First-principles data

Compound & System & Functional & Remark & Result \\
\hline
gaseous GaMe2(OAc) & name: (acetato)dimethylgallium & binary-encounter-Bethe (BEB) theory on Hartree-Fock orbitals with an ωB97M-V threshold & not checked against measurements & peak total electron-impact ionization cross section 15.2 Å²; electron energy at the peak of the ionization cross section 84 eV \\
gaseous InMe3(thf) & name: trimethyl(tetrahydrofuran)indium & binary-encounter-Bethe (BEB) theory on Hartree-Fock orbitals with an ωB97M-V threshold & not checked against measurements & peak total electron-impact ionization cross section 24.6 Å²; electron energy at the peak of the ionization cross section 76 eV \\
gaseous PMe2(NEt2) & name: (diethylamino)dimethylphosphine & binary-encounter-Bethe (BEB) theory on Hartree-Fock orbitals with an ωB97M-V threshold & not checked against measurements & peak total electron-impact ionization cross section 22.3 Å²; electron energy at the peak of the ionization cross section 72 eV \\
gaseous Bi(NMe2) & name: (dimethylamido)bismuth & binary-encounter-Bethe (BEB) theory on Hartree-Fock orbitals with an ωB97M-V threshold & not checked against measurements; its ionization threshold is unsure; a ground state's spin is unsure & peak total electron-impact ionization cross section 12.8 Å²; electron energy at the peak of the ionization cross section 64 eV \\
gaseous SnMe2(iPr) & name: isopropyldimethyltin & binary-encounter-Bethe (BEB) theory on Hartree-Fock orbitals with an ωB97M-V threshold & not checked against measurements & peak total electron-impact ionization cross section 18.5 Å²; electron energy at the peak of the ionization cross section 68 eV \\
gaseous MoCp(OH) & name: (cyclopentadienyl)(hydroxo)molybdenum & binary-encounter-Bethe (BEB) theory on Hartree-Fock orbitals with an ωB97M-V threshold & not checked against measurements; Hartree-Fock's electronic state may differ from DFT's & peak total electron-impact ionization cross section 18.2 Å²; electron energy at the peak of the ionization cross section 74 eV \\
gaseous ZrMeCl & name: chloro(methyl)zirconium & binary-encounter-Bethe (BEB) theory on Hartree-Fock orbitals with an ωB97M-V threshold & not checked against measurements; its ionization threshold is unsure; Hartree-Fock's electronic state may differ from DFT's; a ground state's spin is unsure & peak total electron-impact ionization cross section 11.6 Å²; electron energy at the peak of the ionization cross section 64 eV \\
gaseous Si(NH2)(NMe2)2 & name: amidobis(dimethylamido)silicon & binary-encounter-Bethe (BEB) theory on Hartree-Fock orbitals with an ωB97M-V threshold & not checked against measurements & peak total electron-impact ionization cross section 21.3 Å²; electron energy at the peak of the ionization cross section 74 eV \\
gaseous LuI2 & name: lutetium diiodide & binary-encounter-Bethe (BEB) theory on Hartree-Fock orbitals with an ωB97M-V threshold & not checked against measurements; Hartree-Fock's electronic state may differ from DFT's & peak total electron-impact ionization cross section 14.8 Å²; electron energy at the peak of the ionization cross section 55 eV \\
gaseous ScCl3 & name: scandium trichloride & binary-encounter-Bethe (BEB) theory on Hartree-Fock orbitals with an ωB97M-V threshold & not checked against measurements; Hartree-Fock's electronic state may differ from DFT's & peak total electron-impact ionization cross section 12.2 Å²; electron energy at the peak of the ionization cross section 71 eV \\
gaseous GeMe3(OSiMe3) & name: trimethyl(trimethylsiloxy)germane & binary-encounter-Bethe (BEB) theory on Hartree-Fock orbitals with an ωB97M-V threshold & not checked against measurements & peak total electron-impact ionization cross section 24.8 Å²; electron energy at the peak of the ionization cross section 74 eV \\
gaseous HfS2 & name: hafnium disulfide & binary-encounter-Bethe (BEB) theory on Hartree-Fock orbitals with an ωB97M-V threshold & not checked against measurements; Hartree-Fock's electronic state may differ from DFT's & peak total electron-impact ionization cross section 13.9 Å²; electron energy at the peak of the ionization cross section 54 eV \\
gaseous PH2(OMe) & name: methoxyphosphine & binary-encounter-Bethe (BEB) theory on Hartree-Fock orbitals with an ωB97M-V threshold & not checked against measurements & peak total electron-impact ionization cross section 8.14 Å²; electron energy at the peak of the ionization cross section 75 eV \\
gaseous SnMeBr & name: bromo(methyl)tin & binary-encounter-Bethe (BEB) theory on Hartree-Fock orbitals with an ωB97M-V threshold & not checked against measurements & peak total electron-impact ionization cross section 11.6 Å²; electron energy at the peak of the ionization cross section 58 eV \\
gaseous LaBr3 & name: lanthanum tribromide & binary-encounter-Bethe (BEB) theory on Hartree-Fock orbitals with an ωB97M-V threshold & not checked against measurements; Hartree-Fock's electronic state may differ from DFT's & peak total electron-impact ionization cross section 17.2 Å²; electron energy at the peak of the ionization cross section 61 eV \\
gaseous CH3OO & name: methylperoxyl radical & binary-encounter-Bethe (BEB) theory on Hartree-Fock orbitals with an ωB97M-V threshold & - & peak total electron-impact ionization cross section 5.37 Å² \\
gaseous PMe2(SMe) & name: (methanethiolato)dimethylphosphine & binary-encounter-Bethe (BEB) theory on Hartree-Fock orbitals with an ωB97M-V threshold & not checked against measurements & peak total electron-impact ionization cross section 16.2 Å²; electron energy at the peak of the ionization cross section 67 eV \\
gaseous Mo(NH2)2 & name: diamidomolybdenum & binary-encounter-Bethe (BEB) theory on Hartree-Fock orbitals with an ωB97M-V threshold & not checked against measurements; Hartree-Fock's electronic state may differ from DFT's & peak total electron-impact ionization cross section 10.7 Å²; electron energy at the peak of the ionization cross section 72 eV \\
gaseous SnEt3 & name: triethyltin & binary-encounter-Bethe (BEB) theory on Hartree-Fock orbitals with an ωB97M-V threshold & not checked against measurements & peak total electron-impact ionization cross section 21.2 Å²; electron energy at the peak of the ionization cross section 68 eV \\
gaseous SiMe2(vinyl) & name: dimethyl(vinyl)silicon & binary-encounter-Bethe (BEB) theory on Hartree-Fock orbitals with an ωB97M-V threshold & not checked against measurements & peak total electron-impact ionization cross section 14.3 Å²; electron energy at the peak of the ionization cross section 68 eV \\
gaseous MgH(OiPr) & name: hydrido(isopropoxo)magnesium & binary-encounter-Bethe (BEB) theory on Hartree-Fock orbitals with an ωB97M-V threshold & not checked against measurements & peak total electron-impact ionization cross section 13.2 Å²; electron energy at the peak of the ionization cross section 72 eV \\
gaseous Ti(NH2)(NMe2)2 & name: amidobis(dimethylamido)titanium & binary-encounter-Bethe (BEB) theory on Hartree-Fock orbitals with an ωB97M-V threshold & not checked against measurements; Hartree-Fock's electronic state may differ from DFT's & peak total electron-impact ionization cross section 22.0 Å²; electron energy at the peak of the ionization cross section 76 eV \\
gaseous Si(allyl)F3 & name: (allyl)trifluorosilane & binary-encounter-Bethe (BEB) theory on Hartree-Fock orbitals with an ωB97M-V threshold & not checked against measurements & peak total electron-impact ionization cross section 11.4 Å²; electron energy at the peak of the ionization cross section 94 eV \\
gaseous Fe(C2H4)(CO)4 & name: tetracarbonyl(ethylene)iron & binary-encounter-Bethe (BEB) theory on Hartree-Fock orbitals with an ωB97M-V threshold & not checked against measurements; its ionization threshold is unsure; Hartree-Fock's electronic state may differ from DFT's & peak total electron-impact ionization cross section 17.5 Å²; electron energy at the peak of the ionization cross section 98 eV \\
gaseous HfF4 & name: hafnium tetrafluoride & binary-encounter-Bethe (BEB) theory on Hartree-Fock orbitals with an ωB97M-V threshold & not checked against measurements; its ionization threshold is unsure; Hartree-Fock's electronic state may differ from DFT's & peak total electron-impact ionization cross section 7.08 Å²; electron energy at the peak of the ionization cross section 122 eV \\
gaseous SnMe3(CH2Ph) & name: (benzyl)trimethyltin & binary-encounter-Bethe (BEB) theory on Hartree-Fock orbitals with an ωB97M-V threshold & not checked against measurements & peak total electron-impact ionization cross section 28.0 Å²; electron energy at the peak of the ionization cross section 70 eV \\
gaseous YMe2 & name: dimethylyttrium & binary-encounter-Bethe (BEB) theory on Hartree-Fock orbitals with an ωB97M-V threshold & not checked against measurements; Hartree-Fock's electronic state may differ from DFT's & peak total electron-impact ionization cross section 12.1 Å²; electron energy at the peak of the ionization cross section 60 eV \\
gaseous C2H3F & name: fluoroethylene & binary-encounter-Bethe (BEB) theory on Hartree-Fock orbitals with an ωB97M-V threshold & - & peak total electron-impact ionization cross section 5.35 Å² \\
gaseous SiClBr3 & name: tribromochlorosilane & binary-encounter-Bethe (BEB) theory on Hartree-Fock orbitals with an ωB97M-V threshold & not checked against measurements & peak total electron-impact ionization cross section 16.5 Å²; electron energy at the peak of the ionization cross section 66 eV \\
gaseous SnF4(NHMe2) & name: (dimethylamine)tetrafluorotin & binary-encounter-Bethe (BEB) theory on Hartree-Fock orbitals with an ωB97M-V threshold & not checked against measurements & peak total electron-impact ionization cross section 13.2 Å²; electron energy at the peak of the ionization cross section 101 eV \\
gaseous SeH(OiPr) & name: hydrido(isopropoxo)selenium & binary-encounter-Bethe (BEB) theory on Hartree-Fock orbitals with an ωB97M-V threshold & not checked against measurements & peak total electron-impact ionization cross section 13.5 Å²; electron energy at the peak of the ionization cross section 74 eV \\
gaseous SiS & name: silicon monosulfide & binary-encounter-Bethe (BEB) theory on Hartree-Fock orbitals with an ωB97M-V threshold & - & peak total electron-impact ionization cross section 7.55 Å² \\